Computed values

cubic AuZn3 (Pm-3m); DFT (PBE); compression modulus 94 GPa
InGaPSb (R3m); DFT (PBE); compression modulus 51 GPa